DFT results

Within HSE06, Br substituting for S (site 2 of 6) in a sheet of W4MoS6Te4 (1/18 substitution) (remark: doubtful) is found to have an E_vac − E_VBM of 3.9 eV. Within PBEsol, the Rb2TiBr4I2 (010) surface (C2/m, no. 12) (15.0 Å slab) is found to have an E_vac − E_VBM of 6.0 eV. Within HSE06, the HfGeSi2O8 (100) surface (Cmm2, no. 35) (9.2 Å slab) is found to have an E_vac − E_VBM of 8.1 eV. Within PBEsol, the Tl3OAt (10-10) surface (P63/mmc, no. 194) (12.4 Å slab) is found to have an E_vac − E_VBM of 4.9 eV. the CsBr2 (110) surface (I4/mmm, no. 139) (13.8 Å slab) was studied in HISS+SOC, where its E_vac − E_VBM equals 6.5 eV. Within HSE06, the BiAs3Se6 (010) surface (P21/m, no. 11) (3.8 Å slab) is found to have an E_vac − E_VBM of 5.8 eV. The (010) surface of Cs2PdBi2 (Cmcm) (7.6 Å film) was studied in HSE06, where its E_vac − E_VBM equals 2.6 eV. The (001) surface of Na2TiO3 (C2/c) (7.5 Å film) was studied in PBEsol+U, where its E_vac − E_VBM equals 4.7 eV. Within PBEsol, the (100) surface of Mg2AuGaSe4 (I-42m) (11.9 Å film) is found to have an E_vac − E_VBM of 6.0 eV. Within HSE06, the MgHgS2 (010) surface (Cm, no. 8) (5.7 Å slab) is found to have an E_vac − E_VBM of 6.3 eV. the SrMgSn (100) surface (Pnma, no. 62) (8.1 Å slab) was studied in r2SCAN+rVV10, where its E_vac − E_VBM equals 4.2 eV. Within rVV10, a nanosheet of Pt3TeS2Se3 (Cm, no. 8) (1 monolayer) (remark: doubtful) is found to have an E_vac − E_VBM of 5.5 eV. the In4GaP5 (100) surface (I-4, no. 82) (13.7 Å slab) was studied in HSE03, where its E_vac − E_VBM equals 4.8 eV. Within HSE06, the Al2AsSb (010) surface (Pmc21, no. 26) (14.4 Å slab) is found to have an E_vac − E_VBM of 5.2 eV. Within r2SCAN+rVV10, a nanosheet of CaPb2Br6 is found to have an E_vac − E_VBM of 7.3 eV. the Rb2Te5 (110) surface (C2/m, no. 12) (13.5 Å slab) was studied in rMS-RPBEl, where its E_vac − E_VBM equals 3.5 eV. The (010) surface of Sr2InNbO6 (P21/c) (8.6 Å film) was studied in r2SCAN+D3(BJ)-ATM, where its E_vac − E_VBM equals 5.9 eV. Within r2SCAN, the calcium carbonate (001) surface (P-1, no. 2) (6.2 Å slab) is found to have an E_vac − E_VBM of 6.2 eV. A nanosheet of Bi5SbS3Te6 (Cm, no. 8) (1 monolayer) was studied in r2SCAN+D3(BJ)+SOC (remark: doubtful), where its E_vac − E_VBM equals 5.2 eV. Within PBEsol, the (001) surface of Sc2TiO5 (Cmcm) (20.0 Å film) is found to have an E_vac − E_VBM of 7.4 eV. Within r2SCAN, the CdSnWO6 (100) surface (P42nm, no. 102) (4.8 Å slab) is found to have an E_vac − E_VBM of 7.6 eV. The (001) surface of CdGa2SnO6 (C2/c) (11.1 Å film) was studied in r2SCAN, where its E_vac − E_VBM equals 6.4 eV. A nanosheet of W2SeTe3 (Pmc21, no. 26) (2 monolayers) was studied in r2SCAN+rVV10 (remark: doubtful), where its E_vac − E_VBM equals 4.6 eV. Within PBEsol, the (100) surface of In2TiO3 (Pnma) (12.0 Å film) is found to have an E_vac − E_VBM of 4.7 eV.